Q: What does PET-MAD-S 1.6 (machine-learned potential) give for the (010) surface plane of IrB in Pnma, #62 (slab thickness = 5.7 Å)?
A: The E_surf is 2.5 J/m2.

Q: What does r2SCAN give for the (100) surface of LaPtPdGa2 in P4/nmm (6.5 Å film)?
A: The E_surf is 1.2 J/m2.

Task: estimate the PBEsol result for the (010) surface plane of ordered PbSe0.6Te0.4 in Immm, #71 (slab thickness = 12.5 Å).
Answer: E_surf 0.2 J/m2

Task: estimate the PET-OMat-S (machine-learned potential) result for the (110) surface plane of Al4Ir5Hf in P4/mmm, #123 (slab thickness = 8.4 Å).
Answer: E_surf 2.1 J/m2

Task: estimate the r2SCAN result for the (110) surface of TiAu2Cu in P4/mmm (8.4 Å film).
Answer: E_surf 1.4 J/m2

Task: estimate the PET-OMAD-S+D3(BJ) (machine-learned potential) result for the (010) surface plane of ZnCu2SiS3Te in Cm, #8 (slab thickness = 7.5 Å).
Answer: E_surf 0.8 J/m2

Task: estimate the r2SCAN result for the (101) surface of Mg4HfAg5 in P4/mmm (12.5 Å film).
Answer: E_surf 1.2 J/m2

Q: What does r2SCAN give for the (110) surface of VHfTaC3 in I4mm (4.4 Å film)?
A: The E_surf is 1.7 J/m2.